Simulation summary

Crystal  Symmetry  Theory  Result
Zr2ReAl3  No. 194  DFT (r2SCAN)  G 99 GPa; E 244 GPa
Ca4Lu2O7  No. 2  DFT (r2SCAN)  ΔEf -3.40 eV/atom
Mg3Hf4Co4Cu3Sb7  No. 146  DFT (r2SCAN)  K0 112 GPa
Na4HgTe2  No. 123  r²SCAN+rVV10  K0 23 GPa